Formula; Method; Remark; ΔGr at 298 K and 1 bar [kJ mol⁻¹]; ΔGr at 500 K and 1 bar [kJ mol⁻¹]
gas-phase reaction Sr(OEt)2 → Sr(OH)(OEt) + C2H4; ωB97M-V//PBE0-D3(BJ); not checked against measurements; 8; -25